Calculated properties

formula	space group	case	theory	remark	result
NiSi	Pnma, orthorhombic	Ni lattice sites left vacant at random, concentration 6% on the nickel sublattice, 3.1 per 100 sites overall	PBEsol	-	smallest nearest-neighbour separation between nickel atoms 2.57 angstrom; minimum Ni–Si nearest-neighbor distance 2.21 angstrom; smallest nearest-neighbour separation between silicon atoms 2.48 angstrom
non-crystalline Ni2Al3	-	melt-quench model	PBEsol	a learned potential made the glass	minimum Ni–Ni pair distance r_min 2.32 angstrom; d_min(Ni–Al) 2.20 angstrom; minimum Al–Al pair distance r_min 2.45 angstrom
NiSi2	Fm-3m, cubic	site-exchange disorder, S_LRO = 0.89, versus 1 for the ordered crystal and 0 for random site occupancy	PBEsol	-	smallest nearest-neighbour separation between nickel atoms 2.41 angstrom; minimum Ni–Si nearest-neighbor distance 2.21 angstrom; smallest nearest-neighbour separation between silicon atoms 2.39 angstrom
Al3Ni	Pnma, orthorhombic	Ni lattice sites left vacant at random, concentration 25% on the nickel sublattice, 6.2 per 100 sites overall	PBEsol	-	smallest nearest-neighbour separation between nickel atoms 3.58 angstrom; minimum Ni–Al nearest-neighbor distance 2.35 angstrom; smallest nearest-neighbour separation between aluminum atoms 2.61 angstrom